Computed values

PBE+D3 run on monoclinic Cu2In2STeSe2 (C2, no. 5) (remark: doubtful: it includes the strain energy of another functional's geometry) finished: energy of mixing from Cu2In2SSe3 and Cu2In2STe3 in the C2 structure = 3.634 meV/atom